Within r²SCAN, a neutral sulfur monovacancy (V_{S}) (site 2 of 2) in Sc2GaAlS6 (space group R3, #146) (supercell size: 30 atoms, reference: pure elements) (remark: doubtful: it includes the strain energy of another functional's geometry) is found to have an energy of formation of 2.42 eV.

Within WC, a neutral lithium-on-silver antisite defect (Li_{Ag}) in Li3Ag (space group Fm-3m, #225) (32-atom supercell, Li-rich conditions) (remark: doubtful: it includes the strain energy of another functional's geometry) is found to have an energy of formation of 0.11 eV.

A neutral carbon monovacancy (V_{C}) (next to 3 Ta and 3 Zr) in ZrTa2C3 (space group P-3m1, #164) (supercell size: 24 atoms, reference: pure elements) was studied in PET-OMat-S (machine-learned potential), where its energy of formation equals 0.86 eV.

Within GGA-PBE, a neutral tungsten monovacancy (V_{W}) in W2Ge3 (space group I4/mmm, #139) (25-atom supercell, Ge-rich conditions) (remark: doubtful: it includes the strain energy of another functional's geometry) is found to have an energy of formation of 1.26 eV.

Within LDA, a neutral sulfur-on-molybdenum antisite defect (S_{Mo}) (next to 6 Se) in MoSSe (space group P-6m2, #187) (supercell size: 24 atoms, reference: pure elements) (remark: doubtful: it includes the strain energy of another functional's geometry) is found to have an energy of formation of 4.86 eV.

A neutral hafnium monovacancy (V_{Hf}) in ordered Hf0.5Zr0.5O2 (space group P21, #4) (supercell size: 24 atoms, reference: pure elements) was studied in GGA-PBEsol, where its energy of formation equals 17.01 eV.

Within MACE-MPA-0+D3(BJ) (machine-learned potential), a neutral S vacancy (next to 3 Cd and 1 Zn) in CdHgZn2S4 (space group Cm) (under +1% of biaxial strain in the (10-10) plane, 32-atom cell, from the pure elements) is found to have an energy of formation of 2.66 eV.

A neutral H interstitial in GaAl3O6 (space group R3) (40-atom cell, from the pure elements) was studied in revPBE (remark: doubtful: it includes the strain energy of another functional's geometry), where its energy of formation equals 3.97 eV.

Within GGA-PBE, a neutral nickel monovacancy (V_{Ni}) in RuCoNi2Si8 (space group P4/mmm, #123) (supercell size: 24 atoms, reference: pure elements) is found to have an energy of formation of 2.16 eV.

Within MACE-MPA-0 (machine-learned potential), a neutral oxygen monovacancy (V_{O}) (3-fold site) in ordered Sn0.5Si0.5O2 (space group Cmmm, #65) (supercell size: 24 atoms, reference: pure elements) is found to have an energy of formation of 4.33 eV.

A neutral Li vacancy (next to 1 Co, 5 Li and 4 N) in Li3CoN2 (space group C2/c) (24-atom cell, from the pure elements) was studied in SevenNet-l3i5 (machine-learned potential), where its energy of formation equals 0.65 eV.

Within r²SCAN, the neutral oxygen self-interstitial (O_{i}) in theta-Al2O3 (space group C2/m, #12) (30-atom supercell, O-rich conditions) is found to have an energy of formation of 2.37 eV.

A neutral magnesium monovacancy (V_{Mg}) in ordered Mg0.5Zn0.5O (space group R-3m, #166) (-1.5% equibiaxial strain in (0001) ∥ cubic {111}, supercell size: 28 atoms, pure elemental reservoirs) was studied in LDA (remark: doubtful: it includes the strain energy of another functional's geometry), where its energy of formation equals 7.02 eV.

Within GGA-PBEsol, a neutral Mg-on-Al antisite (site 2 of 2) in MgAl3B8 (space group Pmmm) (48-atom cell, from the pure elements) is found to have an energy of formation of -0.42 eV.

A neutral molybdenum-on-vanadium antisite defect (Mo_{V}) in MoVS2Se2 (space group P-6m2, #187) (supercell size: 24 atoms, reference: pure elements) was studied in PET-OMat-S (machine-learned potential) (remark: doubtful: it includes the strain energy of another functional's geometry), where its energy of formation equals 0.06 eV.

Within GGA-PBE, a neutral H interstitial in AlGaP2 (space group P-4m2) (32-atom cell, from the pure elements) is found to have an energy of formation of 1.89 eV.

A neutral As interstitial in InGaAs2 (space group Pm) (32-atom cell, from the pure elements) was studied in LDA (remark: doubtful: it includes the strain energy of another functional's geometry), where its energy of formation equals 2.09 eV.

Within PET-MAD-S 1.6 (machine-learned potential), a neutral hafnium-on-titanium antisite defect (Hf_{Ti}) in ordered Hf0.5Ti0.5O2 (space group P-421m, #113) (supercell size: 24 atoms, reference: pure elements) is found to have an energy of formation of -1.18 eV.

Within GGA-PBE, neutral interstitial oxygen (O_{i}) in Sb2Se3 (space group Pnma, #62) (40-atom supercell, Sb-rich conditions) (remark: doubtful: it includes the strain energy of another functional's geometry) is found to have an energy of formation of 0.08 eV.

Within GGA-PBEsol, a neutral chromium-on-iron antisite defect (Cr_{Fe}) in Heusler CrFe2Al (supercell size: 32 atoms, reference: pure elements) is found to have an energy of formation of 0.24 eV.

A neutral Fe-on-Ge antisite in Cu2FeGeS4 (space group I-42m) (32-atom cell, from the pure elements) was studied in r²SCAN (remark: not the ground state; doubtful: it includes the strain energy of another functional's geometry), where its energy of formation equals 0.32 eV.

Within rSCAN, neutral interstitial hydrogen (H_{i}) in body-centered cubic Nb (supercell size: 32 atoms, reference: pure elements) (remark: doubtful: it includes the strain energy of another functional's geometry) is found to have an energy of formation of -0.59 eV.

Within TPSS, a neutral germanium-on-zirconium antisite defect (Ge_{Zr}) in ZrGeO4 (space group I41/a, #88) (supercell size: 24 atoms, reference: pure elements) (remark: doubtful: it includes the strain energy of another functional's geometry) is found to have an energy of formation of 7.65 eV.

Within MACE-MPA-0+D3(BJ) (machine-learned potential), a neutral zinc monovacancy (V_{Zn}) (site 1 of 4) in MgZn2O3 (space group Cm, #8) (supercell size: 36 atoms, reference: pure elements) is found to have an energy of formation of 4.40 eV.